Compound, Method, Surface energy [J/m²]
(121) orthorhombic perovskite ScAlO₃ surface, r2SCAN, 1.67